hydrogenated amorphous silicon carbon nitride (SiCN:H) with 39 at.% H (model composition Si36N22C28H54), reaction Si-C + H2 → Si-H + H-C of one molecule with one Si-C bond, a single 1.92 Å bond, picked for its low TS energy, between the attacked Si (bound to 2 N, 2 C) and the leaving C (bound to 1 H, 3 Si, angles to the bond 93°, 102°, 146°) by r²SCAN+rVV10 (remark: not checked against measurements; the glass is a bond-switching model) => energy of the unreacted molecule adjacent to the bond vs. the isolated molecule and guest-free glass -0.11 eV
amorphous carbon-doped silicon oxide (SiCOH) with a methyl/Si molar ratio of two thirds (represented by Si27C18O45H54), reaction Si-O + NH3 → Si-NH2 + H-O of one molecule with one Si-O bond, scission of a representative 1.61 Å bond, with 4 O around the attacked silicon and 2 Si subtending 145° at the leaving oxygen by PBE0-D3(BJ) on r²SCAN+rVV10 geometries (remark: not checked against measurements; the glass is a bond-switching model) => energy of the unreacted molecule adjacent to the bond vs. the isolated molecule and guest-free glass -0.36 eV
amorphous hydrogenated silicon carbide (a-SiC:H) containing 42 at.% hydrogen (Si40C44H60 model), reaction Si-Si + H2O → Si-OH + H-Si of one molecule with one Si-Si bond, at one 2.39 Å bond picked for a low transition state, with the attacked Si bonded to 2 C and 2 Si, and the leaving Si to 1 H, 2 C and 1 Si at angles of 98°, 116° and 116° to the bond by r²SCAN on r²SCAN+rVV10 geometries (remark: not checked against measurements; the glass is a bond-switching model) => energy of the unreacted molecule adjacent to the bond vs. the isolated molecule and guest-free glass 0.00 eV
amorphous SiO2 of ordinary density, built by bond switching, reaction Si-O + HF → Si-F + H-O of one molecule with one Si-O bond, at one 1.64 Å bond picked for a low transition state, with the attacked Si bonded to 4 O, and the leaving O to 2 Si at an angle of 129° to the bond by r²SCAN on r²SCAN+rVV10 geometries (remark: not checked against measurements; the glass is a bond-switching model) => energy of the unreacted molecule adjacent to the bond vs. the isolated molecule and guest-free glass -0.45 eV